DFT-PBEsol gives 2H-SiC (P6₃mc) ([11̄00]–[112̄0] shear strain: +4.5%) a static permittivity of 10.7. When unstrained SiC (phase not stated) is measured, the static permittivity is 9.72 (300 K).
DFT-PBEsol predicts that YAl3O6 (R-3) has a bulk modulus of 177 GPa.
PET-OMAD-S (machine-learned potential) gives GaAlNP (Pmc2₁) a volume of 15.0 Å³/atom.
DFT (r2SCAN) gives MgPtPd₂ (P4/mmm) (biaxially strained by +2% in the (001) plane) a density of states within about 0.2 eV of the Fermi level of 0.876 states/eV per atom, a mean Fermi velocity of 3.919 10⁵ m/s, an energy relative to the unstrained cell of 3.932 meV/atom and a mean in-plane stress, positive in tension of 2.204 GPa.
DFT-PBEsol gives RhPt₂ (Immm) a calculated band gap of 0.00 eV.
vdW-DF-cx gives ScRhPtIn (I-4m2) (remark: doubtful: it includes the strain energy of another functional's geometry) an energy of formation of -0.88 eV/atom.
PET-OMat-S (machine-learned potential) gives Ni₄GaGe₃ (Im3̄m) a longitudinal speed of sound in a polycrystal of 4.152 km/s, a transverse speed of sound in a polycrystal of 1.169 km/s and an elastic Debye temperature of 169.5 K.
DFT (r2SCAN) predicts that Mn₂IrB₂ (Cmmm) has a net moment of 1.31 μB/atom.